Computed values

PET-OMat-S (machine-learned potential) gives Mg6SiSnGe [Imm2, orthorhombic] a V/N of 23.2 Å³/atom.